DFT results

compound, theory, elastic Debye temperature [K]
CrVO4-type InPO₄, DFT-r2SCAN, 502.1